Computed values

Formula, Space group, Case, Theory, Remark, Result
H1 Se2 V1, No. 160, "sheet, 5 layers", vdW-DF3-opt1, doubtful, E_vac − E_VBM 5.59 eV
C6 Nb1 Ti5, No. 12, -, PET-OMat-S (machine-learned potential), -, G_Hill 170.1 GPa; Hill-averaged Young's modulus 417.0 GPa; polycrystalline Poisson's ratio ν (Hill average) 0.226; polycrystalline longitudinal elastic wave velocity vl 9.456 km s⁻¹; aggregate shear-wave velocity VS 5.625 km s⁻¹; elastic-constant Debye temperature TD 849.2 K
KBH4, P42/nmc, -, PBEsol, -, calculated VBM–CBM gap 5.75 eV
Cl6 Na1 Rb2 Rh1(112̄0) surface, No. 164, 10.4 Å film, MS2, -, E_vac − E_VBM 6.12 eV
Hf7ZrC2N2, C2, -, r²SCAN, -, electronic density of states near the Fermi level (within about 0.4 eV) 0.405 states/eV per atom; Zr₄CN–Hf₄CN mixing energy (I4̄m2 endmembers as reference) -3.070 meV/atom
zinc silicate-II, -, "substitutional Se impurity at the Si site, 1 in 6", PET-OMat-S+D3(BJ) (machine-learned potential), -, substitution energy E_sub 8.15 eV
Co2 Se3 Ti1, No. 11, "neutral Se vacancy (next to 2 Co and 2 Ti), 24-atom cell, from the pure elements", rVV10, -, ΔEf 3.19 eV
ordered Mg₀.₂Zn₀.₄Hg₀.₄Se₀.₄Te₀.₆, No. 1, -, LDA, -, CBM effective mass 0.06 m0